| formula | space group | method | ΔE_f [eV per atom] |
|---|---|---|---|
| Ti2SeS | Imma | r2SCAN | -1.36 |
| Al2 As2 In4 N1 Sb3 | Pm, #6 | r2SCAN | -0.18 |